First-principles data

LAK on r2SCAN geometries predicts that an O atom (bonded to 1 In and 2 Ga; to 1 In, 2 Ga and 1 Zn without the defect; 3.97 Å from the defect) at an O vacancy holding one H (charge +1; as H on metal; the missing O was bonded to 2 In and 2 Zn; nearest metals In at 2.0 Å, Zn at 2.2 Å, In at 2.2 Å, Zn at 2.3 Å and Ga at 3.4 Å) in low-density amorphous InGaZnO4 (5.24 g/cm³) (remark: such values missed their lab check; a learned potential made the glass; the sign means little, as η is near 1) has a ¹⁷O quadrupole coupling constant (C_Q) of 4.35 MHz.